Computed values

Crystal & System & Method & Remark & Result \\
\hline
amorphous SiO2 with 4.1 OH per nm² & reaction O-H* + RuCp2 → O-Ru(C5H5)* + CpH (RuCp2 = bis(cyclopentadienyl)ruthenium) at a full inhibitor layer of acetic acid (bound by AcOH + OH* → C2H3O2* + H2O; 3.4 per nm²), 1.45 nm² cell & ωB97M-V//r²SCAN+rVV10 & not checked against measurements; an unconfirmed saddle; one patch of a glass that a learned potential made; the slab has a lower form & energy of the transition state with respect to the separated reactants 2.78 eV; barrier height measured from the adsorbed state 3.53 eV; change in transition-state energy due to the inhibitor (inhibited − uninhibited, most favorable site on each) 1.97 eV \\
amorphous Al2O3 with 7.2 OH/nm² & reaction O-H* + Mo(MeCp)(CO)2(NO) → O-Mo(CO)2(NO)* + MeCpH (Mo(MeCp)(CO)2(NO) = dicarbonyl(methylcyclopentadienyl)(nitrosyl)molybdenum) at a full inhibitor layer of bis(dimethylamino)dimethylsilane (bound by SiMe2(NMe2)2 + H* → SiC4H12N* + C2H7N; 1.8 per nm²), 1.11 nm² surface unit cell & rev-vdW-DF2//r²SCAN+rVV10 & not checked against measurements; an unconfirmed saddle; one patch of a glass that a learned potential made; the slab has a lower form & energy of the transition state with respect to the separated reactants 1.84 eV; barrier height measured from the adsorbed state 2.38 eV; change in transition-state energy due to the inhibitor (inhibited − uninhibited, most favorable site on each) 1.54 eV \\
NH2/NH-terminated amorphous Si3N4 (4.3 NH2/nm², 4.3 NH/nm²) & reaction N-H* + MoO2Cl2 → N-MoO2Cl* + HCl at a full inhibitor layer of butylamine (bound by BuNH2 → C4H11N*; 1.7 per nm²), 1.16 nm² surface unit cell & optB88-vdW//r²SCAN+rVV10 & not checked against measurements; an unconfirmed saddle; its edge-sharing tetrahedra may be unusually reactive; one patch of a glass that a learned potential made; the slab has a lower form & energy of the transition state with respect to the separated reactants -1.34 eV; barrier height measured from the adsorbed state 0.51 eV \\
bare W(110) slab & reaction Hf(NEtMe)4 → C12H31HfN4* + H* (by C-H scission; Hf(NEtMe)4 = tetrakis(ethylmethylamido)hafnium) at a full inhibitor layer of (dimethylamino)trimethylsilane (bound by SiMe3(NMe2) → SiC5H14N* + ½ H2; 2.0 per nm²), 1.48 nm² surface unit cell & r²SCAN+rVV10 & not checked against measurements; the inhibitors move aside, over an unknown barrier & energy of the transition state with respect to the separated reactants 0.59 eV; barrier height measured from the adsorbed state 1.37 eV; change in transition-state energy due to the inhibitor (inhibited − uninhibited, most favorable site on each) 4.00 eV; reaction energy from the separated reactants to the adsorbed products -0.63 eV \\
amorphous HfO2 with 6.7 OH/nm² & reaction Hf(NMe2)4 → HfC8H24N4(H)* (in which the surface's O-H bond parts, with what it took from the surface in brackets; Hf(NMe2)4 = tetrakis(dimethylamido)hafnium) at a full inhibitor layer of 3-hexyne (bound by hexyne + H* → C6H11*; 2.5 per nm²), less one molecule per cell,, 1.19 nm² surface unit cell & optB88-vdW//r²SCAN+rVV10 & not checked against measurements; an unconfirmed saddle; one patch of a glass that a learned potential made & energy of the transition state with respect to the separated reactants -1.30 eV; barrier height measured from the adsorbed state 0.01 eV; change in transition-state energy due to the inhibitor (inhibited − uninhibited, most favorable site on each) 0.97 eV \\
hydroxylated monoclinic ZrO2 (-111) surface with a bridging OH density of 4.5 nm⁻² & reaction O-H* + MoCp2H2 → O-MoH(C5H5)2* + H2 (MoCp2H2 = bis(cyclopentadienyl)dihydridomolybdenum), 1.33 nm² surface unit cell & ωB97M-V//r²SCAN+rVV10 & r2SCAN+rVV10 missed its lab check on barriers & energy of the transition state with respect to the separated reactants 1.09 eV \\
bare Mo(110) & reaction [C4H9S]* + AlEt3 → Et* + [C4H9S]AlEt2 (AlEt3 = triethylaluminium) at a full inhibitor layer of butanethiol (bound by BuSH → C4H9S* + ½ H2; 5.9 per nm²), less one molecule per cell,, 1.54 nm² cell & optB88-vdW//r²SCAN+rVV10 & not checked against measurements; a higher saddle may lie on the way; from a constrained structure, not a true saddle; the top may be a constrained point on the way into the layer & energy of the transition state with respect to the separated reactants 1.62 eV \\
hydrogenated silicon nitride glass (SiN:H, H atomic fraction 20%) represented by Si44N62H26 & reaction Si-H + NH3 → Si-NH2 + H2 of one molecule with one Si-H bond, for a single 1.48 Å bond chosen for its low-energy transition state, bond lengths at the attacked atom Si–H 1.48 Å and Si–N 1.78, 1.81 and 1.82 Å, departing H bound to 1 Si & r²SCAN+rVV10 & barely checked against measurements; the glass is a bond-switching model; probably about 0.2 eV too low, to judge by coupled cluster on molecules & transition-state energy relative to the gas-phase molecule and pristine glass 0.77 eV; E_a (from the molecule's lowest state next to the bond) 1.43 eV \\
hydrogenated amorphous silicon carbonitride (SiCN:H) with 39% H (modelled as Si36N22C28H54) & reaction Si-CH3 + H2S → Si-SH + CH4 of one molecule with one Si-CH3 bond, at one 1.87 Å bond picked as typical, with the attacked Si bonded to 1 H and 3 C, and the leaving C to 3 H and 1 Si at angles of 105°, 113° and 114° to the bond & r²SCAN on r²SCAN+rVV10 geometries & barely checked against measurements; the glass is a bond-switching model; probably about 0.2 eV too low, to judge by coupled cluster on molecules; the highest of 2 saddles & transition-state energy relative to the gas-phase molecule and pristine glass 2.31 eV; E_a (from the molecule's lowest state next to the bond) 2.30 eV \\
glassy HfAl2O5 & reaction Al-O + NH3 → Al-NH2 + H-O of one molecule with one Al-O bond, for cleavage of one 1.8 Å bond selected for a low transition-state energy, where the attacked Al has 4 O neighbors and the departing O has 3 Al neighbors, with angles of 120° and 131° to the bond at that O & r²SCAN on r²SCAN+rVV10 geometries & barely checked against measurements; a learned potential made the glass; other bonds change too; probably about 0.2 eV too low, to judge by coupled cluster on molecules; the search is unsure in glasses with a metal; includes a lasting rearrangement of the glass & transition-state energy relative to the gas-phase molecule and pristine glass 0.89 eV \\
bare (100) face of TiN & reaction WCl5 → WCl4* + Cl* at a full inhibitor layer of acetylacetone (enol) (bound by Hacac → C5H7O2* + ½ H2; 3.4 per nm²), 1.78 nm² surface unit cell & r²SCAN+rVV10 & not checked against measurements & energy of the transition state with respect to the separated reactants -0.22 eV; change in transition-state energy due to the inhibitor (inhibited − uninhibited, most favorable site on each) 4.67 eV; reaction energy from the separated reactants to the adsorbed products -0.99 eV \\
amorphous silicon oxycarbide with 9% C and no H (modelled as Si42C10O64) & reaction Si-O + HF → Si-F + H-O of one molecule with one Si-O bond, at one 1.61 Å bond picked as typical, with the attacked Si bonded to 4 O, and the leaving O to 2 Si at an angle of 122° to the bond & rev-vdW-DF2 on r²SCAN+rVV10 geometries & barely checked against measurements; the glass is a bond-switching model; probably about 0.2 eV too low, to judge by coupled cluster on molecules; the attacked bond doesn't fully break & transition-state energy relative to the gas-phase molecule and pristine glass 0.78 eV; E_a (from the molecule's lowest state next to the bond) 1.16 eV \\
bare Cu(111) slab & reaction Ru(EtCp)2 → Ru(EtCp)* + EtCp* (Ru(EtCp)2 = bis(ethylcyclopentadienyl)ruthenium) at a full inhibitor layer of methanesulfonic acid (bound by MeSO3H → CH3SO3* + ½ H2; 5.4 per nm²), less one molecule per cell,, 1.48 nm² surface unit cell & r²SCAN+rVV10 & not checked against measurements; a surface atom is drawn up, over an unknown barrier; from a constrained structure, not a true saddle; the inhibitors move aside, over an unknown barrier; the reference layer relaxed to a lower form & energy of the transition state with respect to the separated reactants 2.32 eV; barrier height measured from the adsorbed state 3.16 eV; change in transition-state energy due to the inhibitor (inhibited − uninhibited, most favorable site on each) 2.45 eV \\
bare Ru(0001) slab & reaction AlMe2(OiPr) → AlMe(OiPr)* + Me* (AlMe2(OiPr) = isopropoxodimethylaluminium) at a full inhibitor layer of acetic acid (bound by AcOH → C2H3O2* + ½ H2; 7.6 per nm²), less one molecule per cell,, 1.57 nm² surface unit cell & optB88-vdW//r²SCAN+rVV10 & not checked against measurements; from a constrained structure, not a true saddle & energy of the transition state with respect to the separated reactants 0.03 eV; barrier height measured from the adsorbed state 0.97 eV \\
bare Co(0001) slab & reaction MoO2Cl2 → MoOCl2* + O* at a full inhibitor layer of (dimethylamino)trimethylsilane (bound by SiMe3(NMe2) → SiC5H14N* + ½ H2; 2.0 per nm²), less one molecule per cell,, 1.47 nm² surface unit cell & rev-vdW-DF2//r²SCAN+rVV10 & not checked against measurements & energy of the transition state with respect to the separated reactants -1.95 eV; barrier height measured from the adsorbed state 0.53 eV; change in transition-state energy due to the inhibitor (inhibited − uninhibited, most favorable site on each) -0.49 eV; reaction energy from the separated reactants to the adsorbed products -1.98 eV \\